- amorphous Si4O5N2, reaction Si-N + HBr → Si-Br + H-N of one molecule with one Si-N bond, at one 1.62 Å bond picked for a low transition state, with the attacked Si bonded to 4 N, and the leaving N to 2 Si at an angle of 142° to the bond, in the product: r2SCAN+rVV10 (remark: a learned potential made the glass; the attacked bond doesn't fully break) separation between the Si under attack and the departing N 1.81 Å, Si–Br_mol distance at the attacked Si 2.28 Å, separation of the migrating hydrogen from the molecule-derived bromine 3.91 Å, distance between the leaving N and the transferred H 1.02 Å
- amorphous SiOCN with 11 at.% H (Si40O40N18C10H14 model), reaction Si-N + HBr → Si-Br + H-N of one molecule with one Si-N bond, at one 1.75 Å bond picked for a low transition state and for a low product, with the attacked Si bonded to 2 O and 2 N, and the leaving N to 3 Si at angles of 125° and 126° to the bond, in the product: r2SCAN+rVV10 (remark: the glass is a bond-switching model) separation between the Si under attack and the departing N 3.15 Å, Si–Br_mol distance at the attacked Si 2.17 Å, separation of the migrating hydrogen from the molecule-derived bromine 3.16 Å, distance between the leaving N and the transferred H 1.01 Å
- hydrogenated silicon-rich silicon nitride (SRN, a-SiN:H, H atomic fraction 13%) represented by Si52N56H16, reaction Si-N + HCl → Si-Cl + H-N of one molecule with one Si-N bond, at one 1.73 Å bond picked as typical, with the attacked Si bonded to 1 H, 2 N and 1 Si, and the leaving N to 3 Si at angles of 108° and 127° to the bond, in the product: r2SCAN+rVV10 (remark: the glass is a bond-switching model; the attacked bond doesn't fully break) separation between the Si under attack and the departing N 2.06 Å, Si–Cl_mol distance at the attacked Si 2.15 Å, separation of the migrating hydrogen from the molecule-derived chlorine 3.71 Å, distance between the leaving N and the transferred H 1.03 Å
- Hf2Si2O5N2 (amorphous), reaction Si-N + H2 → Si-H + H-N of one molecule with one Si-N bond, at one 1.68 Å bond picked as typical, with the attacked Si bonded to 2 O and 2 N, and the leaving N to 2 Si and 1 Hf at angles of 126° and 134° to the bond, with the molecule beside it, before it reacts: r2SCAN+rVV10 (remark: a learned potential made the glass) separation between the Si under attack and the departing N 1.69 Å, Si–H attack distance (target atom to the attacking atom of the molecule) 2.69 Å, attacking hydrogen–transferred hydrogen separation 0.74 Å, distance between the leaving N and the transferred H 2.30 Å